| Crystal | Symmetry | Case | Method | Remark | Result |
|---|---|---|---|---|---|
| Co5 Fe1 | P4/mmm, no. 123 | (110) facet, 3.5 Å film | HSE06 | doubtful: the cells may be in different spin or electronic states, so their differences needn't come from the stated change | mean density of states in a window of roughly ±0.2 eV centred on EF 0.269 states/eV per atom; spin polarisation of the electronic states near the Fermi level -14.08 %; maximum site-projected spin moment 3.352 μB |
| C4 N1 Nb5 | R-3m, no. 166 | - | SOGGA11 | - | mean density of states in a window of roughly ±0.4 eV centred on EF 0.394 states/eV per atom |